rhombohedral SmRbSe2 (R-3m, #166), carriers: both by PBEsol, with HSE06's band energies => magnitude of the Seebeck coefficient at a hole concentration of 10¹⁸ cm⁻³ in that model 510 μV K⁻¹, hole density-of-states effective mass (HSE06 bands) 1.37 m0, μ_amb 25 cm²/(V s)